First-principles data

gaseous GaCl3(PH3), name: trichloro(phosphine)gallium by r2SCAN-D4//ωB97X-D3(BJ) (remark: not checked against measurements) -> vertical ionisation energy (VIE) 10.20 eV, AEA to a weakly bound anionic complex of fragments 1.46 eV, VDE (anion optimizes to a loose complex of fragments) 3.43 eV